[transition-state theory on HSE06-D3(BJ)//r2SCAN+rVV10] OH-terminated amorphous SiO₂ (4.1 OH nm⁻²), reaction O-H* + MoOCl4 → O-MoOCl3* + HCl at a full inhibitor layer of trimethoxy(propyl)silane (bound by Si(nPr)(OMe)3 + H* → SiC5H13O2* + CH4O; 2.8 per nm²), less one molecule per cell,, 1.45 nm² surface unit cell, gas-phase pressure of 10 Pa (remark: not checked against measurements; one patch of a glass that a learned potential made; the slab has a lower form; with estimated vibrations): activation energy for reaction out of the adsorbed state from the Arrhenius equation at 400 °C = 0.72 eV, log10(k/s⁻¹) from the adsorbed state at 400 °C = 6.4, log10(k_rev/s⁻¹) at 400 °C = 9.5, k_B T² d ln k_des/dT for the gaseous product at 400 °C = 0.55 eV, base-10 logarithm of the product desorption rate constant in s⁻¹ at 400 °C = 11.6, log10 of the reactive uptake coefficient at 400 °C = -3.1
[transition-state theory on r2SCAN+rVV10] clean Mo(110) surface, reaction Ru(EtCp)2 → C14H17Ru* + H* (by C-H scission; Ru(EtCp)2 = bis(ethylcyclopentadienyl)ruthenium) at a full inhibitor layer of butanethiol (bound by BuSH → C4H9S* + ½ H2; 5.9 per nm²), less one molecule per cell,, 1.54 nm² surface unit cell, gas-phase pressure of 10 Pa (remark: not checked against measurements; an unconfirmed saddle; the inhibitors move aside, over an unknown barrier; with estimated vibrations): activation energy for reaction out of the adsorbed state from the Arrhenius equation at 250 °C = 1.49 eV, log10 of the prefactor of the reaction from the adsorbed state in s⁻¹ at 250 °C = 12.9, log10(k/s⁻¹) from the adsorbed state at 250 °C = -1.4, log10(k_rev/s⁻¹) at 250 °C = 4.7, log10 of the reactive uptake coefficient at 250 °C = -14.1
[transition-state theory on optB88-vdW//r2SCAN+rVV10] a-Si₃N₄ surface bearing 4.3 NH₂ groups and 4.3 NH groups per nm², reaction N-H* + HfCp2Me2 → N-Hf(C5H5)2Me* + CH4 (HfCp2Me2 = bis(cyclopentadienyl)dimethylhafnium) at a full inhibitor layer of butanal (bound by butanal → C4H8O*; 0.9 per nm²), 1.16 nm² surface unit cell, gas-phase pressure of 10 Pa (remark: not checked against measurements; its edge-sharing tetrahedra may be unusually reactive; one patch of a glass that a learned potential made; the slab has a lower form; with estimated vibrations): activation energy for reaction out of the adsorbed state from the Arrhenius equation at 250 °C = 0.86 eV, log10(k/s⁻¹) from the adsorbed state at 250 °C = 2.6, log10(k_rev/s⁻¹) at 250 °C = -7.3, base-10 logarithm of the product desorption rate constant in s⁻¹ at 250 °C = 12.7, log10 of the reactive uptake coefficient at 250 °C = -5.7
[transition-state theory on rev-vdW-DF2//r2SCAN+rVV10] clean Ru(0001) surface, reaction HfCp(NMe2)3 → C11H22HfN3* + H* (by C-H scission; HfCp(NMe2)3 = (cyclopentadienyl)tris(dimethylamido)hafnium) at a full inhibitor layer of 1-hexyne (bound by BuCCH → C6H9* + ½ H2; 6.3 per nm²), less one molecule per cell,, 1.57 nm² surface unit cell, gas-phase pressure of 10 Pa (remark: not checked against measurements; from a constrained structure, not a true saddle; with estimated vibrations): activation energy for reaction out of the adsorbed state from the Arrhenius equation at 250 °C = 5.26 eV, log10(k/s⁻¹) from the adsorbed state at 250 °C = -42.3, log10 of the reactive uptake coefficient at 250 °C = -57.5
[transition-state theory on rev-vdW-DF2//r2SCAN+rVV10] clean W(110) surface, reaction Ru(tmm)(CO)3 → C7H5O3Ru* + H* (by C-H scission; Ru(tmm)(CO)3 = tricarbonyl(trimethylenemethane)ruthenium) at a full inhibitor layer of butylphosphonic acid (bound by BuPO3H2 → PC4H10O3* + ½ H2; 5.4 per nm²), 1.48 nm² surface unit cell, gas-phase pressure of 10 Pa (remark: not checked against measurements; from a constrained structure, not a true saddle; the inhibitors move aside, over an unknown barrier; with estimated vibrations): activation energy for reaction out of the adsorbed state from the Arrhenius equation at 250 °C = 4.94 eV, log10(k/s⁻¹) from the adsorbed state at 250 °C = -37.2, log10 of the reactive uptake coefficient at 250 °C = -52.4
[transition-state theory on rev-vdW-DF2//r2SCAN+rVV10] OH-terminated amorphous Al₂O₃ (7.2 OH nm⁻²), reaction [C6H6N]* + Ru(EtCp)2 → EtCp* + [C6H6N]Ru(EtCp) (Ru(EtCp)2 = bis(ethylcyclopentadienyl)ruthenium) at a full inhibitor layer of aniline (bound by aniline + OH* → C6H6N* + H2O; 4.5 per nm²), 1.11 nm² surface unit cell, gas-phase pressure of 10 Pa (remark: not checked against measurements; a surface atom is drawn up, over an unknown barrier; an inhibitor lifts off the surface, over an unknown barrier; from a constrained structure, not a true saddle; one patch of a glass that a learned potential made; the slab has a lower form; with estimated vibrations): activation energy for reaction out of the adsorbed state from the Arrhenius equation at 250 °C = 5.69 eV, log10(k/s⁻¹) from the adsorbed state at 250 °C = -42.9, log10 of the reactive uptake coefficient at 250 °C = -56.5
[transition-state theory on optB88-vdW//r2SCAN+rVV10] TiN(111), with a full layer of O in the places of the next N, and H on one O in three, reaction O-H* + HfI4 → O-HfI3* + HI, 0.93 nm² cell, gas at 10 Pa (remark: r2SCAN+rVV10 missed its lab check on sticking probabilities): activation energy for reaction out of the adsorbed state from the Arrhenius equation at 250 °C = 0.53 eV, log10(k/s⁻¹) from the adsorbed state at 250 °C = 7.1, log10(k_rev/s⁻¹) at 250 °C = 7.5, log10 of the reactive uptake coefficient at 250 °C = 0.0
[transition-state theory on rev-vdW-DF2//r2SCAN+rVV10] clean Cu(111) surface, reaction Ru(EtCp)2 → C14H17Ru* + H* (by C-H scission; Ru(EtCp)2 = bis(ethylcyclopentadienyl)ruthenium) at a full inhibitor layer of butylphosphonic acid (bound by BuPO3H2 → PC4H10O3* + ½ H2; 5.4 per nm²), less one molecule per cell,, 1.48 nm² surface unit cell, gas-phase pressure of 10 Pa (remark: not checked against measurements; an unconfirmed saddle; the inhibitors move aside, over an unknown barrier; the reference layer relaxed to a lower form; with estimated vibrations): activation energy for reaction out of the adsorbed state from the Arrhenius equation at 250 °C = 2.76 eV, log10(k/s⁻¹) from the adsorbed state at 250 °C = -12.7, log10(k_rev/s⁻¹) at 250 °C = 10.4, log10 of the reactive uptake coefficient at 250 °C = -27.8